Formula; Symmetry; Case; Theory; DOS near EF (about ±0.4 eV) [states/eV per atom]
SiTi; Cmmm, no. 65; v_Ti^0, 32-atom cell; DFT-PBEsol; 0.635